Computed values

Calculations on RbAgHgSe2 (rubidium silver mercury selenide) in #12 with r²SCAN yield a mean electron effective mass of 0.13 m_e.